Computed values

formula & space group & theory & formation enthalpy [eV per atom] \\
\hline
Cr4ZnC2P & P-6m2 & r2SCAN & -0.08 \\
NiRhPd4 & C2/m & r2SCAN & 0.04 \\
La3Au2As4 & C2/m & r2SCAN+rVV10 & -1.16 \\
EuCu(SeO3)2 & C2/c & r2SCAN+U & -1.55 \\
RbGeIO6 & P312 & r2SCAN & -1.15 \\
CaZnGa3 & I-4m2 & r2SCAN & -0.44 \\
Y7RhBr12 & R-3 & r2SCAN+rVV10 & -1.84 \\
Y3Rh2Pd & P4/mmm & r2SCAN & -0.88 \\
CaInCr2O8 & I-4m2 & r2SCAN+U & -2.05 \\
Sr2Zn3InGa4 & P-4m2 & r2SCAN & -0.42 \\
SrLaGa3 & Cmcm & r2SCAN & -0.68 \\
Rb2Pd3Se4 & Fddd & r2SCAN+rVV10 & -0.81 \\
Sc6FeZn5 & Immm & r2SCAN & -0.33 \\
Pd9AuSn2 & P4/mmm & r2SCAN & -0.34 \\
K2Cu2PuSe4 & C2/m & r2SCAN+rVV10 & -1.19 \\
Ba3La7Cr7Ti3O30 & P1 & r2SCAN+U & -3.25 \\
Zr2Co3CuAl2 & P3m1 & r2SCAN & -0.37 \\
Ba2ScTaS6 & R-3m & r2SCAN & -1.95 \\
ZrCoSn & Pnma & r2SCAN & -0.38 \\
Sc6AgTe2 & P-62m & r2SCAN & -0.66 \\
Zr4PSe5 & C2/m & r2SCAN & -1.58 \\
La3AlGe & C2/m & r2SCAN & -0.57 \\
RbSnSbSe3 & P21/m & r2SCAN+rVV10 & -0.66 \\
KPbLaBr6 & P-31c & r2SCAN+rVV10 & -1.76 \\
NaPd6Si4 & P-6m2 & r2SCAN & -0.60 \\
Ba2CaCuSb2F14 & C2/c & r2SCAN+U & -3.16 \\
TlHF3 & C2/c & r2SCAN & -1.84 \\
Sc5Ni2RhIn2 & P4/mbm & r2SCAN & -0.57 \\
CsV2AsO8 & P-3 & r2SCAN & -2.16 \\
V4Ir5Ga & P4/mmm & r2SCAN & -0.56 \\
SrNiGe2Si & I4mm & r2SCAN & -0.44 \\
BaCuCo2F8 & P-1 & r2SCAN+U & -2.60 \\